compound	space group	system	theory	remark	result
gold adatom on silver (100)	-	-	r²SCAN+rVV10	-	distance to the closest Ag atom at the energetically most favorable site 2.72 Å; height above the topmost atom of the clean surface at the most stable adsorption site 1.74 Å; Bader charge at the preferred adsorption site -0.34 e; Hirshfeld spin moment (absolute value) of the adsorbed atom at its global-minimum adsorption site 0.00 μ_B
SiO2(101) surface (α-cristobalite) bearing 4.9 OH/nm² as single silanols	-	reaction O-WF5* + H2 → O-WHF4* + HF (co-reactant's ligand exchange; following O-H* + WF6 → O-WF5* + HF; the grafted W is bonded to one O of the surface), 1.63 nm² supercell	r²SCAN+rVV10	this method missed its lab check on barriers	transition-state energy relative to the adsorbed state 1.69 eV; ΔETS with reactants at infinite separation as reference 1.61 eV; reverse barrier from the adsorbed products 0.65 eV; max(Ej − Ei) over all states i and later states j of the reaction path, including the desorbed state 1.69 eV
amorphous indium gallium zinc oxide with an atomic ratio of In:Ga:Zn = 1:3:2	-	O atom (of a hydroxyl; neighbours Ga at 1.88 Å (which has 5 O), Zn at 1.96 Å (4 O); H at 1.002 Å; 1.0 Å from the defect) at interstitial H (charge +1; as a hydroxyl; nearest metals Zn at 2.3 Å, Ga at 2.3 Å, Zn at 2.8 Å, Ga at 2.9 Å and Ga at 3.0 Å)	LAK on r²SCAN geometries	such values missed their lab check; a learned potential made the glass; includes a lasting rearrangement of the glass; the sign means little, as η is near 1	¹⁷O quadrupolar coupling constant C_Q 5.22 MHz; asymmetry parameter η of the electric field gradient tensor 0.93
germanium (110), monolayer hydrogen-terminated (one H per top Ge atom), after 6.6 H per nm² are replaced by chlorine	-	1.36 nm² supercell	RPBE//r²SCAN+rVV10	r2SCAN+rVV10 missed its lab check on level shifts	ΔE_vac vs. the unmodified surface (referenced to the potential deep in the slab) 1.48 eV
Nb	Im-3m, no. 229	migration of the Cl interstitial	PBEsol + harmonic transition-state theory on rescaled r²SCAN geometries and vibrations	not checked against measurements	log10 diffusivity (m²/s, T = 100 °C) -21.5; log10 diffusivity (m²/s, T = 400 °C) -15.0; log10 diffusivity (m²/s, T = 800 °C) -11.9; diffusion Ea (local Arrhenius slope, 400 °C) 1.09 eV; common logarithm of the diffusion frequency factor D₀ in m²/s at 400 °C -6.8
Mo3Si	Pm-3n	Ar trapped at a vacancy of Mo, Ar next to 10 Mo and 4 Si	r²SCAN+rVV10 on rescaled r²SCAN geometries	not checked against measurements; the small cell strains the interstitial, raising its energy	interstitial Ar–vacancy binding energy without zero-point correction (positive = attractive) 7.13 eV; trapping energy of interstitial argon at the vacancy (positive if trapping is favourable, including r2SCAN zero-point energy) 7.14 eV
reaction Ir(EtCp)(cod)* → Ir(cyclo[C(CHCH3)CHCHCHCH])(cod)* + H* on Ir(211) precovered with 7.7 CO per nm²	-	1.82 nm² cell, cod: 1,5-cyclooctadiene	r²SCAN+rVV10//rev-vdW-DF2	the same calculation in rev-vdW-DF2 missed its lab check on clean surfaces' barriers; any barrier to entering the layer is left out	transition-state energy referenced to the vapor-phase reactant -1.78 eV
the reaction WF6* + SiH3* → WF5* + SiH3F* on W(110)	-	-	r²SCAN+rVV10//rev-vdW-DF2	this method puts whole depositions too far uphill; an adsorbed state has a lower form, perhaps behind a barrier	energy of reaction with all species adsorbed separately -2.50 eV
reconstructed clean C54-TiSi2(001) after adsorption of 30.6 F per nm²	-	reaction 1/2 F2(g) → F(surface), 1.57 nm² supercell	r²SCAN+rVV10	not checked against measurements; a rebuilt layer, which a real surface needn't reach	avg. reaction energy, zero to current coverage -4.25 eV; mean energy of reaction for raising the coverage from 23.0 per nm² to this value -4.05 eV
amorphous indium gallium zinc oxide with an atomic ratio of In:Ga:Zn = 1:4:1	-	In atom (bonded to 6 O; 2.71 Å from the defect) at interstitial H (charge -1; as a hydroxyl; nearest metals Ga at 2.5 Å, Zn at 2.7 Å, In at 2.7 Å, Ga at 3.0 Å and In at 3.0 Å)	r2SCAN	such values missed their lab check, which had only other elements; a learned potential made the glass; it may ionize in a larger cell; metals trap two of the electrons, and in HSE06 such forms are almost never as stable as charge +1; includes a lasting rearrangement of the glass	¹¹⁵In quadrupolar coupling constant C_Q 133 MHz; asymmetry parameter η of the electric field gradient tensor 0.82
the gas-phase protolysis SiHClI2 + HI → SiHI3 + HCl	-	-	ωB97M-V//ωB97X-D3(BJ)	-	Eckart tunnelling correction κ for the highest-energy TS at 100 °C 1.1; Eckart tunnelling correction κ for the highest-energy TS at 200 °C 1; Eckart tunnelling correction κ for the highest-energy TS at 300 °C 1; Eckart tunnelling correction κ for the highest-energy TS at 400 °C 1
HF2⁻-mediated Si-Si bond rupture of Si(OH)3-SiH2PH2 in aqueous solution, a cluster model of n-type (P-doped) Si	-	with 3 extra explicit water molecules and 1 M etchant, via an associative route	r²SCAN-D4/SMD//B3LYP-D4	this method missed its lab check; the change with temperature is unreliable	log10 of the pseudo-first-order Eyring rate constant per bond in s⁻¹ at 80 °C and 1 mol/L etchant 3.6
HCOOH adsorbate on ruthenium (10-15) with ethylbenzene preadsorbed at an areal density of 1.8 nm⁻²	-	1.69 nm² cell, PhEt: ethylbenzene	optB88-vdW//rev-vdW-DF2	the same calculation in rev-vdW-DF2 missed its lab check on clean surfaces; an adsorbed state may be short-lived; the clean surface's cell may differ in width	coverage-induced change in adsorption energy from the clean surface (positive if weaker) 0.02 eV
Al2O3/Si(001) stack	-	O atom (bonded to 2 Si at 1.65 to 1.67 Å with an angle of 146°; 2.0 Å from the defect's centre; 0.1 Å into the Si from the interface) at a Si dangling bond (backed by two Si and one O) with added F (charge 0; 0.2 Å into the Si from the interface) in a stack	HSE06 ΔSCF	atoms' shifts narrowly missed their lab check; one small model of the interface	O 1s BE shift vs. the same atom without the defect 0.22 eV
C2H4 on chlorinated monoclinic HfO2(-111) with 2.3 terminal and 6.9 bridging Cl per nm²	-	molecularly adsorbed at 0.76 per nm²	r²SCAN+rVV10	-	deformation energy of the substrate 0.00 eV; ΔE_def of the adsorbate 0.00 eV; adsorbate-surface interaction energy E_int at the adsorbed geometry -0.26 eV; nonlocal dispersion contribution to the adsorption energy -0.15 eV; ΔZPE of adsorption 0.03 eV; maximum adsorbate vibrational wavenumber (harmonic approximation) 3217 1/cm
single Mg adatom on Si(100)-(2×1), with one OH and one H on each dimer, and every OH on the same side of the row	-	-	transition-state theory on rev-vdW-DF2	the same calculation in r2SCAN+rVV10 missed its lab check on barriers; the adatom is only metastable, as it can react with the surface; the search for paths was incomplete; a saddle lies slightly off the traced path; the prefactor is assumed, and may be tenfold off	k_hop per path along the easiest direction (T = 25 °C) 110000 s⁻¹; k_hop per path along the easiest direction (T = 100 °C) 4.9e+06 s⁻¹; k_hop per path along the easiest direction (T = 250 °C) 4.1e+08 s⁻¹; k_hop per path along the easiest direction (T = 400 °C) 5.1e+09 s⁻¹
Sc-doped polar orthorhombic HfO2 (Pca2₁) with Sc on 6.25% of cation sites and charge-compensating vacancies on 1.56% of O sites	-	εxx = εyy = -1% referred to the polar phase's (001) plane, this phase's own lowest-energy orientation, one SQS realization, Hf30Sc2O63	HSE06 on r²SCAN+rVV10 geometries	not checked against measurements	energy relative to the polar orthorhombic Pca2_1 film 0.0 meV per formula unit
a shorted capacitor of polar (Pca21) Hf0.5Zr0.5O2 (001) between RuAl(110) electrodes	-	8 cation planes thick, ordered alloy, CsCl-type RuAl strained to fit the film, abrupt single-domain model, polarization counted from cubic fluorite, with 1/2 H added for each outermost cation at its top interface, polarized toward the top interface	spin-polarized r²SCAN+rVV10 on geometries relaxed without spin	not checked against measurements; includes any change in the interface's reconstruction	hydrogenation energy of the interface relative to the stoichiometric one, referenced to H2 at 0 K, uncorrected -0.59 eV per H added
amorphous gallium zinc oxide (5:1 Ga:Zn) with one O replaced by N	-	O site, d(O–Ga) = 1.81, 1.92 Å and d(O–Zn) = 2.02 Å in the pristine structure, EF = E_CBM, chemical potentials from ½N2 and ½O2	DD-PBE0	a learned potential made the glass; not checked against measurements, and a related check on crystals missed; a single hole may be bound too weakly; one site in one model	formation energy in charge state 0 4.49 eV
NiSi2	Fm-3m, no. 225	(100) cleavage, fluorite structure, stepped cleavage in a 5.38 Å × 5.38 Å in-plane supercell	r²SCAN+rVV10 on r²SCAN geometries	not checked against measurements	relaxed W_sep (two-surface total, lowest-energy r2SCAN geometry found) 3.47 J m-2
amorphous Ga-Zn oxide (Ga:Zn = 1:1)	-	O atom (bonded to 2 Ga and 2 Zn; 3.05 Å from the defect) at an O vacancy holding two H (charge +2; as one H on metal and a hydroxyl; the missing O was bonded to 2 Ga and 1 Zn; nearest metals Ga at 1.9 Å, Ga at 1.9 Å, Ga at 3.5 Å, Zn at 3.8 Å and Ga at 3.8 Å)	HSE06 on r²SCAN geometries	such values missed their lab check; a learned potential made the glass; includes a lasting rearrangement of the glass; the sign means little, as η is near 1	¹⁷O quadrupolar coupling constant C_Q 2.97 MHz
Mo2C	Pbcn, no. 60	migration of the Be interstitial, axes a < c < b	RPBE on r²SCAN geometries	not checked against measurements	migration barrier within the (010) plane 1.97 eV; 3D migration barrier 2.05 eV; transition-state solution energy of Be, highest saddle, vs. elemental bulk Be 3.66 eV
Al3Zr	I4/mmm, no. 139	freestanding 1.08 nm (001) film, D0₂₃, 7 layers, double-sided Al termination with the cleavage plane 2.14 Å above the next Al/Zr layer, 300 K, conduction along [010]	PBEsol + non-self-consistent spin-orbit coupling on rescaled r²SCAN geometries	not checked against measurements	ballistic conductance per unit width at E − EF = -0.2 eV 7.95 G₀/nm; ballistic conductance per unit width at E − EF = -0.1 eV 8.50 G₀/nm; ballistic conductance per unit width at E − EF = +0.1 eV 7.05 G₀/nm; ballistic conductance per unit width at E − EF = +0.2 eV 7.25 G₀/nm
cubic In2O3	-	point defect As_{O}, charge +2, spin 1/2, about C1 symmetry, nucleus: In with 6 O at 2.10 to 2.24 Å, 3.27 Å from the atom with the most spin	PBEsol on HSE06 geometries	this charge is never the stable one; the isotropic part lacks core polarization	A_iso(¹¹⁵In) 42.5 MHz; axial hyperfine parameter b for indium-115 (with A∥ = a + 2b) 2.76 MHz
Gd-doped polar orthorhombic HfO2 (Pca2₁) with Gd on 6.25% of cation sites and charge-compensating vacancies on 1.56% of O sites	-	(111) film, +2% biaxial strain, Hf30Gd2O63 SQS cell, homogeneous polarization switching with polar and spacer layers interchanged	HSE06 on r²SCAN+rVV10 geometries	not checked against measurements; may be too low, as this method's own top may lie elsewhere; another path to the same state is lower	polarization reversal barrier 38.4 meV per formula unit
ordered Mg0.25Zn0.75Se	P-43m, no. 215	point defect Pd_{Zn}, ordered alloy	r²SCAN with HSE06 band edges	such peaks were too low in GaN	photoluminescence peak energy for radiative recombination of a valence-band hole with the defect in charge state -1 1.30 eV
atomic Cl adsorbed on Al-terminated θ-CuAl2(001) precovered with 19.2 H per nm²	-	1.46 nm² cell	optB88-vdW//rev-vdW-DF2	the same calculation in rev-vdW-DF2 missed its lab check on clean surfaces; the surface itself rearranges	chemisorption or physisorption energy (negative if bound) -3.68 eV; coverage-induced change in adsorption energy from the clean surface (positive if weaker) 0.26 eV
Si substitutional at the S site of freestanding single-layer GaS	-	-	HSE06	a lower bound, as the guest's own compounds aren't counted; not checked against measurements	energy of formation when neutral, gallium-rich, taking silicon from its diamond-structure crystal 1.86 eV; energy of formation when neutral, sulfur-rich, taking silicon from its diamond-structure crystal 3.41 eV
near-surface O diffusion into the Si-terminated PtSi(011) slab	-	cell axes b < a < c, 1.3 O per nm², starting at the favoured surface site and ending at the favoured site ≤ 2.37 Å deep	RPBE + harmonic transition-state theory on rescaled rev-vdW-DF2 geometries and vibrations	not checked against measurements; metastable, as a structure with a displaced host atom lies lower; the saddle leads to a state with a displaced host atom	log₁₀[k(200 °C)/s⁻¹] -17.3; log₁₀[k(300 °C)/s⁻¹] -12.2; log₁₀[k(400 °C)/s⁻¹] -8.6
Mg adatom on a free-standing 1H-WSe2 monolayer with a nearest-neighbour Se divacancy in the top layer	-	relaxed adsorption configuration, approached from below	r²SCAN+rVV10	-	q_Bader(Mg) 1.02 e; Hirshfeld-partitioned spin magnetization on Mg 0.68 μ_B; total spin magnetic moment 0.0 μ_B; minimum Mg–Se distance 2.68 Å
amorphous indium gallium zinc oxide with an atomic ratio of In:Ga:Zn = 4:1:1	-	H atom (of a hydroxyl; nearest O at 0.969 and 2.29 Å; its O has Zn at 2.06 Å (which has 4 O), In at 2.28 Å (6 O), In at 2.32 Å (5 O)) at interstitial H (charge -1; as a hydroxyl; nearest metals Zn at 2.4 Å, In at 2.6 Å, In at 2.7 Å, In at 3.0 Å and In at 3.3 Å)	LAK on r²SCAN geometries	such values missed their lab check, which had only other elements; a learned potential made the glass; metals trap two of the electrons, and in HSE06 such forms are almost never as stable as charge +1; includes a lasting rearrangement of the glass	²H quadrupolar coupling constant (C_Q) 0.293 MHz; asymmetry parameter η of the electric field gradient tensor 0.04
amorphous In-Ga oxide (In:Ga = 1:2)	-	In atom (with a share of the trapped electrons; neighbours O at 2.09, 2.14 and 2.22 Å; nearest metal In at 2.83 Å; 1.82 Å from the defect) at an O vacancy holding one H (charge -1; as H on metal; the missing O was bonded to 2 In and 2 Ga; nearest metals In at 1.8 Å, Ga at 2.0 Å, In at 2.1 Å, Ga at 2.5 Å and Ga at 3.7 Å)	r2SCAN	not checked against measurements; a learned potential made the glass; metals trap two of the electrons, and in HSE06 such forms are almost never as stable as charge +1; without the cell's charged background, about 0.2 eV higher per unit of positive charge; with the core hole its sign may differ	initial-state indium 1s core-electron binding energy minus its mean value in the film without defects -0.01 eV; In 1s BE shift (initial state only, same atom, defective minus pristine) -0.28 eV